DFT results

Task: estimate the DFT (PBEsol) result for HMgOF (Pmn21) (remark: doubtful).
Answer: hole effective mass m_h* harmonically averaged over directions 1.634 m_e

Q: What does HSEsol give for the (010) surface of Sc2Te3 (C2/m) (6.1 Å film)?
A: The E_vac − E_VBM is 5.29 eV.

Q: What does HSEsol give for the (100) surface of Ga3Al2P5 (Imm2) (7.7 Å film)?
A: The CBM depth below vacuum is 4.06 eV.

Task: estimate the r2SCAN meta-GGA result for Fe substituting for Mo (site 3 of 4) in Hf2Mo2C3Si (P3m1) (8.33% Fe).
Answer: lattice constant a 3.186 Å, c-axis lattice parameter 22.81 Å, average bond length at the dopant site (3 nearest neighbors) 1.899 Å and per-atom volume change ΔV/V_0 -0.894 %

Q: What does DFT (PBEsol) give for scandium osmium germanide (ScOsGe) (P-62m)?
A: The density of states within about 0.4 eV of the Fermi energy is 0.292 states/eV per atom.

Q: What does r2SCAN meta-GGA give for Pb substituting for Sn in Sr2Ni4SnAs3 (P-4m2) (1 in 4)?
A: The density of states within about 0.4 eV of the Fermi energy is 0.613 states/eV per atom.

Q: What does DFT (PBEsol) give for a (010) slab of CaMg5Pt6 intermetallic (Cmmm) (6.4 Å film)?
A: The calculated band gap is 0.00 eV.

Q: What does DFT (PBEsol) give for neutral Cu_Pd (next to 6 Cu and 6 Pd) in Pd5Cu4 intermetallic (I4/mmm) (27-atom cell)?
A: The density of states within about 0.4 eV of the Fermi energy is 0.887 states/eV per atom.

Q: What does r2SCAN meta-GGA give for CoNiCu4 (P3m1) (remark: doubtful: it includes the strain energy of another functional's geometry)?
A: The formation energy per atom is 0.03 eV per atom.

Q: What does DFT (PBEsol) give for TiAu2Cu (P4/mmm)?
A: The formation energy per atom is -0.27 eV per atom.

Task: estimate the DFT (PBEsol) result for Nb_Hf in hafnium titanium nitride (HfTi5N5) (C2/m) (1 in 4).
Answer: density of states within about 0.4 eV of the Fermi energy 0.469 states/eV per atom

Q: What does DFT-LDA give for As_Si in FeSi2 (iron disilicide) (P4/mmm) (1 in 16) (remark: doubtful)?
A: The net μ_spin per cell is 0.003 μ_B.

Q: What does DFT (PBEsol) give for the (100) surface of CaBiO2I (I4mm) (9.9 Å film)?
A: The E_vac − E_VBM is 4.29 eV.

Task: estimate the mTASK result for a (100) slab of KHS (potassium hydrosulfide) (Cmcm) (9.3 Å film).
Answer: E_vac − E_VBM 4.70 eV

Task: estimate the N12 result for the (10-10) surface of La3AuGa3Ge2 (P-62m) (12.6 Å film).
Answer: E_vac − E_F 2.26 eV

Q: What does DFT (PBEsol) give for neutral Vac_Pt in ScPtPd2 intermetallic (P4/mmm) (32-atom cell)?
A: The density of states within about 0.4 eV of the Fermi energy is 0.670 states/eV per atom.

Q: What does r2SCAN meta-GGA give for Na_Mg (6-fold site) in majindeite (Mo3Mg2O8) (1 in 4) (remark: doubtful: this method may have relaxed the cell to another structure than the given one)?
A: The lattice constant a is 5.763 Å, the c-axis lattice parameter is 10.65 Å, the average bond length at the dopant site (6 nearest neighbors) is 2.337 Å and the per-atom volume change ΔV/V_0 is 3.433 %.

Task: estimate the r2SCAN meta-GGA result for a (11-20) slab of Co2Pt2Ni3 intermetallic (R-3m) (6.5 Å film).
Answer: E_vac − E_F 4.67 eV

Q: What does HSE06 hybrid DFT give for a neutral Sc-on-Zr antisite in ScZrRuAg (P4mm) (32-atom cell)?
A: The density of states within about 0.4 eV of the Fermi energy is 0.559 states/eV per atom.

Task: estimate the DFT (PBEsol) result for a (0001) slab of Mg4Pt3 intermetallic (R-3m) (7.1 Å film).
Answer: E_vac − E_F 3.23 eV

Task: estimate the HSE06 hybrid DFT result for the (110) surface of Y3ScAl4 (P4/mmm) (7.4 Å film) (remark: doubtful: it includes the strain energy of another functional's geometry).
Answer: specific surface energy 1.25 J m-2

Q: What does rev-vdW-DF2 give for Al_Sn in hafnium tantalum tin selenide (HfTaSnSe6) (P3m1) (1 in 4)?
A: The substitution energy is -1.10 eV.

Task: estimate the DFT (PBEsol) result for a neutral H interstitial in WMo3 (Pm-3n) (32-atom cell).
Answer: density of states within about 0.4 eV of the Fermi energy 0.615 states/eV per atom

Q: What does r2SCAN meta-GGA give for neutral Vac_Ni in Fe2CoNi intermetallic (P-6m2) (36-atom cell)?
A: The density of states within about 0.4 eV of the Fermi energy is 0.913 states/eV per atom, the near-E_F spin polarization is -70.02 %, the net μ_spin per cell is 70.36 μ_B and the largest on-site spin moment is 2.849 μ_B.